Within HISS, an interstitial H atom close to the interface between SiO2 and Si(001) (model no. 3) (site in a-SiO2 at 5.6 Å from interface no. 1, bound to 1 O in the +1 state and to 1 Si in the -1 state) (remark: one site in one model; one charge is only metastable; a lower state of another sort isn't counted; the same calculation in HSE06 missed its lab check) is found to have a trap energy ET − EV for the +1/0 transition, referenced to the Si valence band of 1.76 eV.

a missing Si atom close to the Si4O5N2/Si(001) heterointerface (d = 8.9 Å into Si from interface 2, 4 bonded Si neighbours) was studied in HSE (remark: one site in one model; a nearby site is lower; a lower state of another sort isn't counted; a broken-symmetry spin state; this method missed its lab check), where its trap energy ET − EV for the +1/0 transition, referenced to the Si valence band equals 0.08 eV, its separation of the Si conduction-band bottom from the +1/0 charge-state transition level, E_CBM − ε equals 1.05 eV, its +1/0 CTL referenced to the VBM of amorphous Si4O5N2 equals 2.26 eV, its (+1/0) charge transition level below the CBM of amorphous Si4O5N2 equals 3.74 eV, its trap energy ET − EV for the 0/-1 transition, referenced to the Si valence band equals 0.72 eV and its separation of the Si conduction-band bottom from the 0/-1 charge-state transition level, E_CBM − ε equals 0.41 eV.